AlSn<sub>4</sub>Sb<sub>5</sub> in #160
functional: r²SCAN+rVV10
nearest neighbours (Al–Sb): 2.62 Å
nearest neighbours (Sn–Sb): 2.81 Å

Sr3Ce2ThAs6 in C2/m
functional: r²SCAN+rVV10
nearest neighbours (Ce–As): 2.94 Å
nearest neighbours (Th–As): 2.98 Å
nearest neighbours (Sr–As): 3.15 Å

La<sub>2</sub>PdZn<sub>3</sub>Al<sub>4</sub> in #115
functional: r²SCAN
nearest neighbours (Pd–Al): 2.53 Å
nearest neighbours (Zn–Al): 2.53 Å
nearest neighbours (La–Zn): 3.29 Å

BiCuSF2 in Cmcm
functional: r²SCAN
nearest neighbours (Cu–S): 2.12 Å
nearest neighbours (Bi–F): 2.35 Å

Sc<sub>11</sub>Co<sub>4</sub>Al<sub>9</sub> in #65
functional: r²SCAN
nearest neighbours (Sc–Co): 2.53 Å
nearest neighbours (Co–Al): 2.67 Å
nearest neighbours (Sc–Al): 2.87 Å

Ba2Pt6InSi in C2/m
functional: r²SCAN
nearest neighbours (Pt–Si): 2.39 Å
nearest neighbours (Pt–In): 2.71 Å
nearest neighbours (Ba–Pt): 3.22 Å

NbWMo in #42
functional: r²SCAN
nearest neighbours (W–Mo): 2.70 Å
nearest neighbours (Nb–Nb): 2.78 Å

PbTe in I4/mmm
functional: r²SCAN+rVV10
nearest neighbours (Pb–Te): 2.98 Å